DFT results

Formula & Symmetry & Case & Theory & Remark & Work function [eV] & experiment \\
\hline
CrMn2Se3 & Immm & (100) surface, 7.4 Å film & PBEsol & - & 4.2 & - \\
LiMoC₂ (lithium molybdenum carbide) & No. 166 & (112̄0) surface, 9.2 Å thick layer & LDA & - & 4.9 & - \\
Co2GeSi & P21 & (001) surface, 13.7 Å film & TPSS & - & 4.5 & - \\
C49 TiSi2 & Cmcm & (100) surface, 8.9 Å film & LDA & - & 4.7 & TiSi2 (Fddd): work function 3.95 eV \\
rock-salt ZrN & No. 225 & (001) surface, 9.2 Å thick layer & PBE & - & 2.1 & ZrN (Fm-3m): work function 3.9 eV \\
CSi₃ & No. 160 & (112̄0) surface, 9.9 Å thick layer & r²SCAN & - & 4.8 & - \\
VSe₂ (vanadium selenide) & - & antimony substituting for vanadium in a sheet, +1.6% in-plane biaxial strain, 1 in 12 substituted & r²SCAN & not the ground state; doubtful & 5.2 & - \\
rock-salt HfC & Fm-3m & (001) surface, 7.0 Å film & LDA & - & 4.3 & HfC (Fm-3m): work function 3.3 eV (approximate value) \\
CrFe4 & C2/m & (100) surface, 17.2 Å film & PBEsol & - & 4.2 & - \\
MgZnO2 & Cmmm & (100) surface, 3.9 Å film & r²SCAN & - & 5.7 & - \\
PbSnNF & No. 25 & 2D form, layer count 2 & rev-vdW-DF2 & doubtful & 5.1 & - \\
intermetallic IrRh & No. 47 & (110) surface, 4.4 Å thick layer & MS2 & - & 5.4 & - \\
ZrRuSi₂ (zirconium ruthenium silicide) & No. 26 & (010) surface, 14.1 Å thick layer & PBE & - & 2.9 & - \\
CrTe (chromium telluride) & - & film, in (101̄0) orientation,, thickness ≈ 10 Å, Se substituted for the outermost Te & r²SCAN+rVV10 & - & 4.7 & - \\
CdSe (cadmium selenide) & No. 225 & (001) surface, 11.5 Å thick layer & PBE & - & 5.1 & - \\
L21 MnFe₂Si & - & (110) surface, 7.7 Å thick layer & LDA & - & 5.1 & - \\
intermetallic NiCuAl₃ & No. 156 & (112̄0) surface, 6.1 Å thick layer & PBE & - & 4.5 & - \\
CsSeO4 & I41/amd & (001) surface, 10.9 Å film & r²SCAN & - & 7.7 & - \\
MnP-type NiGe & - & (110) surface, 8.7 Å thick layer & PBE & - & 4.5 & - \\
Ru2PSb & Pmn21 & (100) surface, 7.9 Å film & PBE & - & 4.7 & - \\
TiB (titanium boride) & No. 62 & (001) surface, 4.5 Å thick layer & PBE & - & 3.9 & - \\
Sb₂Se₃ & - & neutral antimony vacancy (3-fold site) in a sheet, 30-atom supercell & r²SCAN & doubtful & 5.4 & - \\
B2 HfRu & - & (110) surface, 6.9 Å thick layer & PBE & - & 4.4 & - \\
BiSbTe3 & - & Sn substituting for Sb in a sheet, 1 in 4 & PBEsol & - & 5.0 & - \\